DFT results

Crystal; Space group; Case; Theory; Calculated band-gap energy [eV]
Ta-Mo compound Ta₅Mo₃; P4/mmm, #123; (110) slab, 9.1 Å slab; PBEsol; 0.00
lithium yttrium sulfide (LiYS₂); I4₁/amd, #141; -; HISS; 3.41
Y-Nb-Ru compound Y₃NbRu₄; P4/mmm, #123; (110) slab, 9.3 Å slab; HSE06; 0.00
Pb₅MgTe₃Se₃; P4/mmm, #123; -; GW (G0W0 from r2SCAN); 0.59
barium strontium tin sulfide (BaSr₄SnS₆); C2/m, #12; -; HSE06; 2.68
HfTi2C; Cmmm; (100) surface, 6.9 Å film; HSE06; 0.00
IrN2; P21/c; (010) surface, 7.3 Å film; HSE06; 0.00
Mn-Al compound MnAl₂; Fddd, #70; (010) slab, 9.8 Å slab; PBEsol; 0.00